Computed values

H interstitial in 1:1:1 (In:Ga:Mg) amorphous In-Ga-Mg oxide, site average; HSE06 (relaxed in HSE06) (remark: a learned potential made the glass; probably too shallow; leaves out levels buried in the valence band, so may be too shallow); filled Kohn-Sham level of H relative to the conduction band minimum (charge -1): -2.47 eV
H at an interstitial site in amorphous In-Ge oxide (In:Ge = 5:1 at. ratio), site average; hybrid DFT (HSE06) (remark: a learned potential made the glass; probably too shallow; leaves out levels buried in the valence band, so may be too shallow); filled Kohn-Sham level of H relative to the conduction band minimum (charge -1): -1.74 eV
H interstitial in 1:2:4 (Al:Sn:Zn) amorphous Al-Sn-Zn oxide, site average; HISS (remark: a learned potential made the glass; leaves out levels buried in the valence band, so may be too shallow); filled Kohn-Sham level of H relative to the conduction band minimum (charge -1): -3.10 eV
H interstitial defect in amorphous SnO<sub>2</sub>, site average; hybrid DFT (HSE06) (remark: a learned potential made the glass; probably too shallow; leaves out levels buried in the valence band, so may be too shallow); filled Kohn-Sham level of H relative to the conduction band minimum (charge -1): -1.52 eV